Calculated properties

| formula | symmetry | functional | density of states within about 0.2 eV of the Fermi level [states/eV per atom] | spin polarisation near the Fermi level [%] | largest spin moment on one atom [μB] |
|---|---|---|---|---|---|
| Fe2PtNi5 | Cmmm | LDA | 0.883 | -60.44 | 2.803 |